Simulation summary

Nb4Pd9Pt3 (Cm) by PET-OMat-S (machine-learned potential) -> Voigt–Reuss–Hill shear modulus 84.33 GPa, Young's modulus E in the Hill approximation 223.3 GPa, maximum zone-centre vibrational frequency of the computational cell 212.2 1/cm, enthalpy of mixing ΔH_mix from the Pmmn end members NbPt₃ and NbPd₃ -24.79 meV atom⁻¹, Voigt-Reuss-Hill Poisson ratio ν_VRH 0.324, polycrystalline longitudinal sound velocity 5.060 km/s
Ta₃V₂Si (No. 65) by PET-OMat-S (machine-learned potential) -> Voigt–Reuss–Hill shear modulus 46.10 GPa, Young's modulus E in the Hill approximation 127.6 GPa, maximum zone-centre vibrational frequency of the computational cell 312.9 1/cm, enthalpy of mixing ΔH_mix from the Cmmm end members V₅Si and Ta₅Si 29.16 meV atom⁻¹, Voigt-Reuss-Hill Poisson ratio ν_VRH 0.384, polycrystalline longitudinal sound velocity 4.555 km/s
W₆Co₃NiAl₆ (No. 174) by SevenNet-0 (machine-learned potential) -> Voigt–Reuss–Hill shear modulus 24.89 GPa, Young's modulus E in the Hill approximation 71.45 GPa, maximum zone-centre vibrational frequency of the computational cell 349.3 1/cm, enthalpy of mixing ΔH_mix from the P6̄2m end members W₃Co₂Al₃ and W₃Ni₂Al₃ 2.155 meV atom⁻¹, Voigt-Reuss-Hill Poisson ratio ν_VRH 0.435
Ta₃Cu₂ (No. 139) by PET-OMAD-S (machine-learned potential) -> Voigt–Reuss–Hill shear modulus 50.27 GPa, Young's modulus E in the Hill approximation 137.8 GPa, elastic stiffness constant C11 211.9 GPa, elastic stiffness constant C12 186.7 GPa, elastic stiffness constant C13 127.1 GPa, elastic stiffness constant C33 293.8 GPa